Computed values

Task: estimate the LDA result for α-krypton(II) fluoride (at a pressure of 4 GPa) (remark: doubtful).
Answer: hole effective mass (harmonic mean over directions) 1.543 m₀

Task: estimate the GGA-PBEsol result for rhombohedral BiGaCl6 (R-3, No. 148) (remark: doubtful).
Answer: hole effective mass (harmonic mean over directions) 1.354 m₀

Q: What does GGA-PBEsol give for rhombohedral Rh4As4Te3Se (R3, No. 146)?
A: The hole effective mass (harmonic mean over directions) is 0.286 m₀.

Task: estimate the r²SCAN result for C10HgMn2O10 (P-1) (at 3 GPa).
Answer: hole effective mass (harmonic mean over directions) 2.917 m₀